Simulation summary

PBEsol run on DyMoB4(010) surface (Pbam), 5.8 Å film finished: vacuum work function = 4.2 eV
PBEsol run on La5YAg4(101) surface (P4/mmm), 11.0 Å film finished: vacuum work function = 3.4 eV
HSE06 run on Fe5Ni6Ge (Immm), (001) surface, 15.7 Å film finished: vacuum work function = 4.4 eV
HSE12 run on TaRu3Ge2(101) surface (P4/mmm), 11.4 Å film finished: vacuum work function = 4.6 eV